DFT-PBEsol predicts that Zn replacing Ti (site 2 of 2) in titanium trialuminide (TiAl₃) [I4/mmm, #139] (dopant: Zn, 12.5%) has an average DOS within approximately ±0.4 eV of the Fermi level of 0.369 states/eV per atom.
optPBE-vdW predicts that Mo replacing Zr (5-fold site) in Zr₄N₃ [P1̄, #2] (1/16 substitution) has an average DOS within approximately ±0.4 eV of the Fermi level of 0.433 states/eV per atom.
DFT (r2SCAN) predicts that W substituting for Pu in PuIr2 [Fd-3m] (1 in 8) (remark: doubtful: it includes the strain energy of another functional's geometry) has a ΔE_sub of 3.92 eV.
PBEsol+U gives Sr replacing Mg in MgVO₂ [I4₁/amd, #141] (1/8 substitution) a cell spin magnetic moment of 0.000 μ_B and a largest local spin magnetic moment μ_spin of 2.677 μ_B.
HISS predicts that K replacing La in La₂FeIn₈ [P4/mmm, #123] (1/8 substitution) (remark: not the ground state; doubtful) has a cell spin magnetic moment of 11.65 μ_B.
SevenNet-0 (machine-learned potential) predicts that PtPdNi₂ [R3m, #160] has an enthalpy of formation of 0.03 eV atom⁻¹.
N12 predicts that an isolated sheet of YFBr₂ [P6₃/mmc, #194] (layer count 2) has a theoretical lowest direct band-gap energy E_dir of 3.895 eV.
hybrid DFT (HSE06) gives Ba5Bi3O [Fmmm] an average DOS within approximately ±0.4 eV of the Fermi level of 0.218 states/eV per atom.
PET-OMat-S+D3(BJ) (machine-learned potential) gives Ta₂Cr₂O₁₁ [R3̄m, #166] a C44 of 32.97 GPa and a Voigt-Reuss-Hill Poisson ratio ν_VRH of 0.174.
DFT (LDA) gives Pd₃CuGa₂(110) [P4/mmm, #123] (4.4 Å thin film) (remark: doubtful) a work function of 4.93 eV.
DFT (r2SCAN) predicts that a neutral Zn-on-Pd antisite in Sr2PdZn [R3m] (28-atom cell) has an average DOS within approximately ±0.4 eV of the Fermi level of 0.638 states/eV per atom.
hybrid DFT (HSE06) predicts that NbNi₂Si₂(100) [I4/mmm, #139] (5.4 Å thin film) (remark: doubtful: it includes the strain energy of another functional's geometry) has a surface energy γ of 2.56 J/m2.
DFT (r2SCAN) gives In substituting for Ca in Ca6MoO8 [I4/mmm] (1 in 12) an average DOS within approximately ±0.4 eV of the Fermi level of 0.210 states/eV per atom, a spin polarization around the Fermi energy of 77.62 %, a cell spin magnetic moment of 4.51 μ_B and a largest local spin magnetic moment μ_spin of 1.853 μ_B.
DFT (r2SCAN) predicts that Mg3Pd4In2 [P-3m1] has a unit-cell edge length a of 4.527 Å and a unit cell dimension c of 8.618 Å.
OFR2 predicts that Ta₂Nb₂Ru [I4/mmm, #139] has an average DOS within approximately ±0.4 eV of the Fermi level of 0.651 states/eV per atom.
HISS gives ordered LaNiGe₀.₅Si₀.₅(112̄0) [P6̄m2, #187] (4.1 Å thin film) an average DOS within approximately ±0.2 eV of the Fermi level of 0.641 states/eV per atom.
r2SCAN+SOC predicts that TiRuSi(100) [Pnma, #62] (12.1 Å thin film) has a surface energy γ of 2.73 J/m2.
hybrid DFT (HSE06) gives Ba₂MnO₄(001) [I4/mmm, #139] (13.1 Å thin film) (remark: not the ground state) a magnetization M of 0.43 μB/atom.
DFT (r2SCAN) gives LaY₅Bi₆ [C2/m, #12] a shortest interatomic distance of 3.133 Å.
DFT (r2SCAN) gives La₄YGa₅(101) [P4/mmm, #123] (14.4 Å thin film) a mean NN distance of 3.047 Å, a height difference between the highest and lowest nuclei in the film of 14.26 Å and a shortest interatomic distance of 2.695 Å.
DFT (r2SCAN) gives Zn substituting for Ag in PtPd9Ag2 [P4/mmm] (1 in 4) an average DOS within approximately ±0.4 eV of the Fermi level of 1.211 states/eV per atom.
DFT-PBEsol gives a neutral vacant Ge site in ScNbGe [I4/mmm, #139] (30 atoms per supercell) an average DOS within approximately ±0.4 eV of the Fermi level of 0.875 states/eV per atom.
hybrid DFT (HSE06) predicts that Sc₅IrNi₄(110) [P4/mmm, #123] (8.8 Å thin film) has a work function of 3.66 eV.
DFT-PBEsol gives Bi₂SbTe(101̄0) [R3̄m, #166] (6.6 Å thin film) a work function of 4.45 eV.